According to PET-OMAD-S (machine-learned potential), MgLa2C2 in I4/mmm has an E_form of 0.18 eV atom⁻¹.
According to r²SCAN, Pd3CuAgSb in Pmma (superlattice with a 2 + 2 repeat) has a ρ_calc of 10.73 g/cc, a mean NN distance of 2.712 Å, a unit-cell parameter a of 12.25 Å, a unit-cell edge length b of 3.756 Å, a c-axis lattice parameter of 8.239 Å and a mean separation ⟨d⟩ between silver and its 12 closest neighbors of 2.854 Å.
According to MS2, Zr2CN in P4/mmm (superlattice with a 1 + 1 repeat) has a N(E) within ~0.4 eV of EF of 0.243 states/eV per atom.
According to MACE-MPA-0+D3(BJ) (machine-learned potential), Hf2Fe3As2 in R3m has an incompressibility of 199 GPa.
According to mBEEF, A15 trimolybdenum silicide has a N(E) within ~0.4 eV of EF of 0.460 states/eV per atom.
At the LAK level, SrPt2GeSi in P4/nmm (remark: doubtful: the cells may differ in a second way, such as a distortion that only some of them made, so their differences needn't come from the stated change) shows a N(E) within ~0.4 eV of EF of 0.433 states/eV per atom.
According to GGA-PBEsol, AlGaS2Te in Imm2 (superlattice with a 1 + 1 repeat) has an E_form of -0.71 eV atom⁻¹.
According to PBE0, AlGaTe3 in Imm2 (superlattice with a 1 + 1 repeat) has an optical transition energy (median) of 6.003 eV.